Calculated properties

dielectric-dependent range-separated hybrid r²SCAN predicts that Ni on W's site beside a vacancy of S in free-standing monolayer 2H-WS2 (remark: such values missed their lab check) has a transition level above valence band (+1/0) of 0.67 eV, a transition level below conduction band (+1/0) of 2.26 eV, a transition level relative to the vacuum level (+1/0) of -5.76 eV, a transition level above valence band (0/-1) of 1.90 eV, a transition level below conduction band (0/-1) of 1.03 eV and a transition level relative to the vacuum level (0/-1) of -4.53 eV.
HSE06 on r²SCAN geometries predicts that a single Ga interstitial in amorphous SiOₓ, x = 1.75 (cell average, taking the minimum-energy configuration from each cell) (remark: not checked against measurements; the glass is a bond-switching model) has a transition level above valence band (+1/0) of 3.63 eV.
r²SCAN+rVV10 with HSE06 band edges gives the As_S defect in ordered GeSe0.25S0.75 (P-1) (chemically ordered alloy, 2i site, 3 Ge neighbors, mean bond length 2.44 Å) (remark: a charge may not be stable; this method missed its lab check) a transition level above valence band (+1/-1) of 0.11 eV and a transition level below conduction band (+1/-1) of 1.51 eV.
r²SCAN+rVV10 with HSE06 band edges gives the Ta_i defect in Bi3SbTe6 (R-3m) (chemically ordered alloy) (remark: a lower state may be missing; spin-orbit coupling matters here, and is left out; less sure for a partly filled d or f shell; a charge may not be stable; an unsure finite-size correction; this method missed its lab check) a transition level above valence band (+5/+3) of 0.18 eV and a transition level below conduction band (+5/+3) of 0.51 eV.
HSE06 gives the Au_Si–S_Si center in diamond cubic Si (μ_tot(q = +1) = 2 μB, μ_tot(q = 0) = 1 μB) (remark: the spin is unsure) a transition level above valence band (+1/0) of 0.52 eV and a transition level below conduction band (+1/0) of 0.62 eV.
HISS gives the F_C defect in zinc-blende SiC (μ_tot(q = +3) = 0 μB, μ_tot(q = +2) = 1 μB) (remark: this method missed its lab check) a transition level above valence band (+3/+2) of 1.55 eV and a transition level below conduction band (+3/+2) of 1.20 eV.
G0W0@r²SCAN + r²SCAN relaxation energies predicts that the Au_i defect in BN (F-43m) (remark: a lower state may be missing; not converged with the cell's size; spin-orbit coupling matters here, and is left out; less sure for a partly filled d or f shell; an unsure finite-size correction; the host's gap may be too narrow; the guest may have taken a host atom's site; not checked against measurements) has a transition level above valence band (+2/+1) of 1.28 eV.
HSE06 gives the Hg_Mg defect in periclase (MgO) (μ_tot(q = +1) = 1 μB, μ_tot(q = 0) = 0 μB) a transition level above valence band (+1/0) of 1.01 eV and a transition level below conduction band (+1/0) of 5.53 eV.
DD-RSH-CAM + a hydrogenic model with r²SCAN's band mass gives the Se_As defect in CuAu-ordered Ga0.5Al0.5As (P-4m2) (chemically ordered alloy) (remark: this method missed its lab check) a transition level above valence band (+1/0) of 2.00 eV and a transition level below conduction band (+1/0) of 0.02 eV.
DD-RSH-CAM gives the Rh_Al defect in ordered AlSb0.75As0.25 (P-43m) (chemically ordered alloy) (remark: spin-orbit coupling matters here, and is left out; less sure for a partly filled d or f shell; a charge may not be stable) a transition level above valence band (-1/-2) of 1.30 eV and a transition level below conduction band (-1/-2) of 0.17 eV.
DD-PBE0 on r²SCAN geometries gives interstitial Ag in amorphous HfO2 (cell average, taking the minimum-energy configuration from each cell) (remark: not checked against measurements; a learned potential made the glass; an electronic state is unsure) a transition level above valence band (+1/-1) of 4.27 eV.
HSE06 predicts that the Ca_Ga–Cd_Ga center in wurtzite GaN (P63mc) (μ_tot(q = 0) = 0 μB, μ_tot(q = -1) = 1 μB) (remark: the spin is unsure; may be a broken-symmetry spin state) has a transition level above valence band (0/-1) of 0.40 eV and a transition level below conduction band (0/-1) of 2.81 eV.